First-principles data

formula & space group & method & result \\
\hline
Ta$_2$MoTe$_6$ & Cm & r2SCAN+rVV10 & ΔE$_f$ -0.36 eV atom⁻¹ \\
Cs$_6$NpO$_6$ & R$\bar{3}$ & r²SCAN & nearest-neighbour Np–O distance 2.10 Å; nearest-neighbour Cs–O distance 2.84 Å \\
La$_4$Cu$_3$O$_4$S$_4$ & I$\bar{4}$2m & r²SCAN & plasma frequency 1.57 eV; rms Fermi velocity ⟨v_F²⟩^(1/2) 2.00 ×10⁵ m/s; product of resistivity and mean free path 41.4 ×10⁻¹⁶ Ω m²; minimum plasma frequency 0.85 eV; max. plasma freq. 1.83 eV; ρλ product along the best axis 31.1 ×10⁻¹⁶ Ω m² \\
Ba$_2$AcPuO$_6$ & P2$_1$/c & HSE06 & calculated minimum direct energy gap 3.27 eV \\